Computed values

monoclinic Zn₆Ag₆Sr [C2/m], Al on the Zn site (site 1 of 2), substituted fraction x = 1/12 / r2SCAN meta-GGA / lattice constant a: 10.68 Å / lattice constant b: 9.280 Å / lattice constant c: 5.165 Å / mean distance from the doped site to its 10 nearest neighbours: 2.773 Å / change in volume per atom: 0.247 %
tetragonal Cu₂AuRh [P4/mmm] / r2SCAN meta-GGA / lattice constant a: 2.783 Å / lattice constant c: 7.061 Å
monoclinic CrZr₂LaN₄ [P2₁/m], O on the N site (next to 1 Cr), substituted fraction x = 1/16 / r2SCAN meta-GGA / lattice constant a: 3.297 Å / lattice constant b: 11.09 Å / lattice constant c: 5.873 Å / mean distance from the doped site to its nearest neighbour: 1.929 Å / change in volume per atom: -0.195 %
hexagonal Ir₃Sr₅O₁₂ [P6̄2m], Ru on the Ir site, substituted fraction x = 1/6 / r2SCAN meta-GGA (remark: doubtful: the cells may be in different spin or electronic states, so their differences needn't come from the stated change) / lattice constant a: 9.832 Å / lattice constant c: 3.287 Å / mean distance from the doped site to its 6 nearest neighbours: 2.035 Å / change in volume per atom: 0.569 %
monoclinic Al₂GaCuRh₂Hf₃ [Cm], Sn on the Al site, substituted fraction x = 1/6 / r2SCAN meta-GGA / lattice constant a: 7.207 Å / lattice constant b: 12.44 Å / lattice constant c: 3.352 Å / mean distance from the doped site to its 4 nearest neighbours: 2.674 Å / change in volume per atom: 1.382 %
cubic Al₁₅Rh₁₆Sb [Fm3̄m] / r2SCAN meta-GGA / lattice constant a: 11.99 Å
chalcopyrite zinc tin arsenide [I4̄2d], Mo on the Zn site, substituted fraction x = 1/8 / r2SCAN meta-GGA / lattice constant a: 5.880 Å / lattice constant c: 11.78 Å / mean distance from the doped site to its 4 nearest neighbours: 2.427 Å / change in volume per atom: 0.654 %
tetragonal InAgGeS₄ [I4̄], Cl on the S site, substituted fraction x = 1/20 / HSE06 hybrid DFT / lattice constant a: 5.948 Å / lattice constant c: 10.07 Å / mean distance from the doped site to its 3 nearest neighbours: 2.741 Å / change in volume per atom: 1.013 %